Computed values

We ran DFT-PBE on trigonal HfNb2CN2 [#164] (cell parameters taken from TiNb2CN2) and found that its ρλ along the c-axis is 8.264 10⁻¹⁶ Ω m².
When tetragonal LaNi2B2C (lanthanum nickel borocarbide) [#139] is calculated with DFT-PBEsol, the ρλ along the c-axis is 18.84 10⁻¹⁶ Ω m².
When tetragonal LaFe2Ge2 [#139] (cell parameters taken from LaFe2Si2) is calculated with DFT-PBE, the ρλ along the c-axis is 8.590 10⁻¹⁶ Ω m².
When Mo2Al3 [I4/mmm] (on the lattice of Ru2Al3) is calculated with DFT-PBE, the ρλ along the c-axis is 14.08 10⁻¹⁶ Ω m².
We ran DFT-PBEsol on tetragonal RuSe2 (ruthenium diselenide) [#136] and found that its ρλ along the c-axis is 32.28 10⁻¹⁶ Ω m².
We ran DFT-PBEsol on tetragonal LuNi2B2C (lutetium nickel borocarbide) [#139] and found that its ρλ along the c-axis is 10.27 10⁻¹⁶ Ω m².
We ran DFT-PBE on rhombohedral AgAl [#166] and found that its ρλ along the c-axis is 10.84 10⁻¹⁶ Ω m².
When α-zirconium [#194] (under 2 GPa pressure) is calculated with DFT-PBEsol, the ρλ along the c-axis is 9.175 10⁻¹⁶ Ω m².
When hexagonal NbCu [#194] is calculated with DFT-PBE, the ρλ along the c-axis is 26.05 10⁻¹⁶ Ω m² and the isotropic Poisson ratio (VRH) is 0.413.
When Be [P63/mmc] (at 16 GPa) is calculated with DFT-PBE, the ρλ along the c-axis is 24.71 10⁻¹⁶ Ω m².
We ran DFT-PBE on rhombohedral elemental bismuth (under 4.5 GPa pressure) (remark: doubtful) and found that its ρλ along the c-axis is 98.65 10⁻¹⁶ Ω m².
We ran PBE+D3(BJ) on 1T-TiTe2 [P-3m1] and found that its ρλ along the c-axis is 47.58 10⁻¹⁶ Ω m².